Computed values

Hf2PSeSCl, two-dimensional crystal by HSE06 hybrid DFT (remark: doubtful: it includes the strain energy of another functional's geometry) -> energy of mixing from Hf2PS2Cl and Hf2PSe2Cl as such sheets -2.398 meV/atom